Y-substituted wurtzite Al0.75Sc0.25N (16.7% cation-site substitution), (0001) film, 0% biaxial strain, one Al28Sc12Y8N48 SQS, lowest-barrier unconstrained switching path found, 48 f.u. by HSE06 on r2SCAN+rVV10 geometries (remark: not checked against measurements) → polarisation switching barrier 45.9 meV per formula unit
carbon-doped ZrO2 in the polar Pca2_1 phase, C on 3.12% of cation sites, σ = 0, one Zr31CO64 SQS supercell, coherent polarization reversal with polar/spacer layer exchange by LDA (remark: not checked against measurements) → polarisation switching barrier 75.7 meV per formula unit, energy of the switched state referenced to the as-built state, dopants staying on the same sites 64.9 meV per formula unit, spontaneous polarization Ps (half the switched charge along c) 49.7 μC cm⁻²
Mg/V co-substituted wurtzite AlN with cation-site fractions of 4.17% Mg and 2.08% V, fully relaxed, one Al45Mg2VN48 SQS, uniform switching through the layered hexagonal (P6_3/mmc) structure by r2SCAN+rVV10 (remark: not checked against measurements) → polarisation switching barrier 194.8 meV per formula unit, energy of the switched state referenced to the as-built state, dopants staying on the same sites 0.8 meV per formula unit, spontaneous polarization Ps (half the switched charge along c) 133.5 μC cm⁻²
polar orthorhombic (Pca21) HfO2 with Ti on 18.8% of the cation sites, stress-free, one quasi-random Hf26Ti6O64 cell, lowest unconstrained path found for polarization reversal in 32 formula units by LDA (remark: not checked against measurements; the saddle is unconfirmed) → polarisation switching barrier 72.7 meV per formula unit
HfO2:(Lu,Nb) in the polar Pca2₁ phase, on 3.12% and 3.12% of cation sites respectively, zero external stress, single Hf30LuNbO64 SQS cell, concerted ferroelectric switching by O migration across the cation layers via Pbcm by LDA (remark: not checked against measurements) → polarisation switching barrier 159.1 meV per formula unit, energy of the switched state referenced to the as-built state, dopants staying on the same sites 0.2 meV per formula unit, spontaneous polarization Ps (half the switched charge along c) 67.2 μC cm⁻²
Mg/Nb co-substituted wurtzite GaN with cation-site fractions of 25% Mg and 12.5% Nb, unstressed, one Ga30Mg12Nb6N48 SQS, +P to −P along the lowest unconstrained path located, 48 f.u. switched by r2SCAN+rVV10 (remark: not checked against measurements) → polarisation switching barrier 78.7 meV per formula unit
wurtzite Al0.67Sc0.33N with La on 16.7% of the cation sites, stress-free, one quasi-random Al24Sc16La8N48 cell, lowest unconstrained path found for polarization reversal in 48 formula units by PBEsol (remark: not checked against measurements) → polarisation switching barrier 32.3 meV per formula unit
La-substituted wurtzite Al0.75Sc0.25N (2.08% cation-site substitution), unstressed, one Al35Sc12LaN48 SQS, +P to −P along the lowest unconstrained path located, 48 f.u. switched by PBEsol (remark: not checked against measurements) → polarisation switching barrier 77.4 meV per formula unit